DFT results

DFT-HSE06 run on ordered Hg0.25Mg0.75S0.5Te0.5 [P3m1] finished: mean electron mass = 0.18 m_e
DFT-r2SCAN run on Mg2HgSSe2 [P3m1] finished: mean electron mass = 0.14 m_e